Simulation summary

Task: estimate the hybrid DFT (HSE06) result for La2MgO4 (Cmce).
Answer: calculated band gap 4.67 eV

Task: estimate the r2SCAN+U result for Cu3WO6 (Ia-3).
Answer: largest atomic moment 0.70 μB, magnetisation 0.00 T and lead of parallel spins over the best other order -6 meV per magnetic atom

Task: estimate the hybrid DFT (HSE06) result for SrLa3LuSi3O13 (P2_1) (temperature: 300).
Answer: lattice thermal conductivity along c at 300 K by the Boltzmann equation in HSE06 1.53 W/(m K)

Task: estimate the r2SCAN, for the best-conducting or the mean polarisation result for Mg17Ga12 (I-43m).
Answer: energy of the lowest plasmon for the best-conducting or the mean polarisation 12.87 eV